Simulation summary

* Cu3TeS3Cl (R3m), -2.4% biaxial strain in the (10-10) plane: PBE+D3(BJ) (remark: doubtful) hole mass (harmonic mean over directions) 0.871 m_e
* monoclinic zinc metasilicate (Cm): PBE+D3 (remark: doubtful) hole mass (harmonic mean over directions) 1.430 m_e
* orthorhombic Rb2TaNbO6 (Pmm2), pressure: 10 GPa: PBE (remark: doubtful) hole mass (harmonic mean over directions) 1.409 m_e
* tetragonal SrCaZr2O6 (P4/mmm): rSCAN (remark: doubtful) hole mass (harmonic mean over directions) 1.282 m_e
* MgLaLuO4 (I4mm), at 4.5 GPa: PBEsol (remark: doubtful) hole mass (harmonic mean over directions) 2.294 m_e
* cubic RbKCa2F6 (Fm-3m), +3% axial strain in the [001] direction: WC (remark: doubtful) hole mass (harmonic mean over directions) 3.663 m_e
* m-hafnium dioxide, (001) in-plane biaxial strain of +1.5%: PBEsol (remark: doubtful) hole mass (harmonic mean over directions) 2.485 m_e
* ilmenite-type calcium tin oxide, pressure: 12 GPa: PBEsol (remark: doubtful) hole mass (harmonic mean over directions) 1.838 m_e
* trigonal Cd6Se5Te (P3m1): r²SCAN hole mass (harmonic mean over directions) 0.316 m_e
* Si2GeO6 (C222), +2% biaxial strain in the (001) plane, other dimensions held: LDA (remark: doubtful) hole mass (harmonic mean over directions) 2.744 m_e
* Na3AsSe3 (P213), +1.2% biaxial strain in the (001) plane: LDA hole mass (harmonic mean over directions) 2.122 m_e
* orthorhombic Li2PdS2 (Immm): PBEsol (remark: doubtful) hole mass (harmonic mean over directions) 1.208 m_e
* tetragonal Sr2TiSnO6 (I4/m): PBE (remark: doubtful) hole mass (harmonic mean over directions) 1.711 m_e
* thiogallate-type cadmium aluminum sulfide, pressure: 2 GPa: TASK (remark: doubtful) hole mass (harmonic mean over directions) 0.710 m_e
* hexagonal MoWTe4 (P-6m2): LDA (remark: doubtful) hole mass (harmonic mean over directions) 1.433 m_e
* cadmium(II) chloride, atomically thin sheet: WC (remark: doubtful) hole mass (harmonic mean over directions) 1.070 m_e
* monoclinic Mg4As2BrCl (P2/m): r²SCAN (remark: doubtful) hole mass (harmonic mean over directions) 0.316 m_e
* triclinic SnSiGe2O8 (P-1), (001) in-plane biaxial strain of -0.5%: PBEsol hole mass (harmonic mean over directions) 1.424 m_e, energy relative to the unstrained cell 0.595 meV/atom, mean in-plane stress, positive in tension -1.920 GPa
* tetragonal Ca2CdSnF8 (P4mm): PBE+D3(BJ) hole mass (harmonic mean over directions) 3.247 m_e
* rhombohedral MgInAlO4 (R3m), -1% axial strain in the [1-100] direction: PBE+D3(BJ) (remark: doubtful) hole mass (harmonic mean over directions) 2.610 m_e
* rhombohedral LaYAl2O6 (R32), biaxially strained by -1.5% in the (0001) plane, cell otherwise fixed: LDA (remark: doubtful) hole mass (harmonic mean over directions) 1.652 m_e
* rhombohedral Li2BiAsO6 (R3): PBE (remark: doubtful) hole mass (harmonic mean over directions) 3.259 m_e
* monoclinic Ge4SSe2Te (Pm), (001) in-plane biaxial strain of +2%: r2SCAN+rVV10 hole mass (harmonic mean over directions) 0.470 m_e
* Sr2Bi2Se5 (P-3m1): LDA hole mass (harmonic mean over directions) 0.321 m_e